Computed values

K₂CaSi₄O₁₀ in P-1 by r2SCAN → average Bader volume per K atom 20.7 Å^3, average Bader volume per Ca atom 13.1 Å^3, average Bader volume per Si atom 2.8 Å^3, average Bader volume per O atom 18.7 Å^3
Rb₂IrTe₃O₁₂ in C2/m by r2SCAN → magnetic moment at the Ir site 0.46 μ_B
In₄GaSn₄ in P2/m, 119Sn Mössbauer spectroscopy by r2SCAN → average isomer shift relative to CaSnO₃ or SnO₂ 2.53 mm/s
PbBe2(PO4)2 in P21/c by r2SCAN shifted to the HSE06 gap → direct absorption onset at α = 1 μm⁻¹ 6.33 eV, calculated E_onset − Eg 0.15 eV, direct absorption onset at α = 10 μm⁻¹ 6.48 eV, 589 nm absorption coefficient due to k-conserving transitions 0.00 per μm, ideal solar cell efficiency η (thickness L = 0.5 μm, direct absorption) 0.0 %
Ti₄GeC₂S in P-6m2 by r2SCAN (remark: metallic, and in good metals electrons carry most of the heat) → electronic heat conductivity λe at 300 K by the Wiedemann–Franz–Lorenz law 21 W/(m·K), bulk-to-shear modulus ratio 1.38, longitudinal sound velocity 8.14 km/s, transverse sound velocity 4.94 km/s, Debye velocity 5.46 km/s, ΘD 693 K, minimum lattice thermal conductivity κ_min 1.8 W/(m·K)
BaPdGaSn in R3m by r2SCAN → ρλ along the worst axis 29.8 ×10⁻¹⁶ Ω m²
Hg₃S₂I₂ in Imma by r2SCAN+rVV10 → modulus of rigidity (G) 7.4 GPa, Young's modulus 20.1 GPa, Poisson's ratio 0.35, theoretical density 6.98 g/cm³, bulk modulus −V(∂P/∂V) 22.5 GPa, universal anisotropy factor AU 1.8 [lab value: density = 7.045 g/cm³ (orthorhombic, X-ray density)]
LaGa₅ in I4/mmm by r2SCAN → ρλ along the worst axis 77.8 ×10⁻¹⁶ Ω m²
Fe₃ZnSb₈ in P2/m by r2SCAN → average Bader charge of Fe 0.09 e, average Bader charge of Zn 0.27 e, average Bader charge of Sb -0.07 e
C10H7F2N3O in P-1 by r2SCAN+rVV10 → rate of change of the band gap with pressure -186 meV/GPa, calculated band gap volume deformation potential 2.48 eV, calculated direct band gap deformation potential ∂Eg,dir/∂ln V 2.71 eV, bulk modulus −V(∂P/∂V) 13.4 GPa
Ir₄InSn₆ in I-42m by r2SCAN → formation energy -0.22 eV/atom
CoIrPt₆ in I4/mmm by r2SCAN → Co 3d projected DOS at the Fermi level (states/eV per Co atom) 0.82, Ir 5d projected DOS at the Fermi level (states/eV per Ir atom) 0.94, Pt 5d projected DOS at the Fermi level (states/eV per Pt atom) 0.62